{"formula": "chalcopyrite MgGeAs2", "xc": "an optimally tuned hybrid (PBE-based, with a spin-orbit correction)", "calculated optimally tuned hybrid-functional separation between the lowest direct gap and the fundamental gap [eV]": 0.00}
{"formula": "lithium vanadium molybdenum oxide (LiVMoO6)", "sg": "Cm, No. 8", "xc": "an optimally tuned hybrid (PBE-based, with a spin-orbit correction)", "calculated optimally tuned hybrid-functional separation between the lowest direct gap and the fundamental gap [eV]": 0.03}
{"formula": "Ga2SiSe", "sg": "I-42d, No. 122", "xc": "an optimally tuned hybrid (PBE-based, with a spin-orbit correction)", "calculated optimally tuned hybrid-functional separation between the lowest direct gap and the fundamental gap [eV]": 0.10}
{"formula": "Bi4Si3O12", "sg": "I-43d, No. 220", "xc": "an optimally tuned hybrid (PBE-based, with a spin-orbit correction)", "calculated optimally tuned hybrid-functional separation between the lowest direct gap and the fundamental gap [eV]": 0.07}
{"formula": "lead zirconium oxide (PbZrO4)", "sg": "P2/c, No. 13", "xc": "an optimally tuned hybrid (PBE-based, with a spin-orbit correction)", "calculated optimally tuned hybrid-functional separation between the lowest direct gap and the fundamental gap [eV]": 0.16}